First-principles data

## lithium metaborate in P21/c, (010) face, 10.9 Å film
r2SCAN results
ionization energy: 6.7 eV

## TiSiC2 in R3m, neutral titanium vacancy defect, 28-atom cell
HSE03 results
remark: doubtful
computed widest gap near the Fermi level: 0.486 eV